- tetragonal Pb2NbSnO6 in P4/mmm: DFT-PBEsol E_f -1.7 eV/atom
- triclinic Mo4Se6TeS in P1: rev-vdW-DF2 (remark: doubtful: it includes the strain energy of another functional's geometry) E_f -0.5 eV/atom
- BaLa5Se8 in I-4, on the lattice of BaLa5S8: hybrid DFT (HSE06) calculated band-gap energy 0.0 eV
- Hg3Zn2CdSe3Te3 in Cm: DFT-PBEsol cell volume per atom 29 Å³ per atom